Simulation summary

According to r2SCAN+rVV10, Bi2GaLa (P6/mmm) has a per-atom electron population of the occupied La(5d) states of 2.1, a per-atom electron population of the occupied La(4f) states of 0.2, an EF-referenced center of mass of the occupied La 4f partial DOS of -1.23 eV, a per-atom electron population of the occupied Ga(4s) states of 1.1, an EF-referenced center of mass of the occupied Ga 4s partial DOS of -6.41 eV and a per-atom electron population of the occupied Ga(4p) states of 2.0.

At the r2SCAN level, Na2Mn2TiS6 (C2/m) shows a per-atom electron population of the occupied Mn(3d) states of 5.2, a centroid of the occupied Mn 3d PDOS (E_VBM = 0) of -3.12 eV, a per-atom electron population of the occupied Ti(3d) states of 2.5, a per-atom electron population of the occupied S(3p) states of 4.8 and a centroid of the occupied S 3p PDOS (E_VBM = 0) of -2.78 eV.

According to r2SCAN+rVV10, Br5CdCsRb2 (I4/mcm) has a per-atom electron population of the occupied Br(4p) states of 5.7 and a centroid of the occupied Br 4p PDOS (E_VBM = 0) of -1.40 eV.

At the r2SCAN level, Al8La3Y (R3m) shows a per-atom electron population of the occupied Al(3p) states of 2.1 and an EF-referenced center of mass of the occupied Al 3p partial DOS of -2.88 eV.

According to r2SCAN+U, RaPuO4(OH)·H2O (P-1) has a per-atom electron population of the occupied Pu(6d) states of 1.7, a centroid of the occupied Pu 6d PDOS (E_VBM = 0) of -3.02 eV, a per-atom electron population of the occupied Pu(5f) states of 4.8, a centroid of the occupied Pu 5f PDOS (E_VBM = 0) of -1.53 eV, a per-atom electron population of the occupied O(2p) states of 4.7 and a centroid of the occupied O 2p PDOS (E_VBM = 0) of -2.27 eV.

According to r2SCAN+U, KGdCu2F8 (I422) has a per-atom electron population of the occupied Cu(3d) states of 9.1, a centroid of the occupied Cu 3d PDOS (E_VBM = 0) of -2.25 eV, a per-atom electron population of the occupied F(2p) states of 5.7 and a centroid of the occupied F 2p PDOS (E_VBM = 0) of -2.08 eV.

At the r2SCAN level, AsBiSc2Zr2 (I4mm) shows a per-atom electron population of the occupied Sc(3d) states of 1.9, an EF-referenced center of mass of the occupied Sc 3d partial DOS of -1.69 eV, a per-atom electron population of the occupied Zr(4d) states of 3.3, an EF-referenced center of mass of the occupied Zr 4d partial DOS of -1.69 eV, a per-atom electron population of the occupied Bi(6s) states of 1.6 and an EF-referenced center of mass of the occupied Bi 6s partial DOS of -11.78 eV.

At the r2SCAN+U level, Ac4CuO7 (C2/m) shows a per-atom electron population of the occupied Cu(3d) states of 9.3, a centroid of the occupied Cu 3d PDOS (E_VBM = 0) of -3.74 eV, a per-atom electron population of the occupied Ac(6d) states of 1.1, a centroid of the occupied Ac 6d PDOS (E_VBM = 0) of -2.21 eV, a per-atom electron population of the occupied Ac(5f) states of 0.4 and a centroid of the occupied Ac 5f PDOS (E_VBM = 0) of -1.64 eV.